According to r2SCAN, neutral v_Al in AlAsGa₂Se₃ (P1, no. 1) has a change in total supercell magnetisation on introducing a vacancy of 0.00 μB.